- TaSi2(0001) [P6422] on a BaCu2S2(001) [Pnma] substrate: r2SCAN+rVV10 with HSE06 band edges (remark: this method failed a lab check: a barrier's change between two metals on one substrate) barrier height ΦBn 1.41 eV, barrier height ΦBp 0.62 eV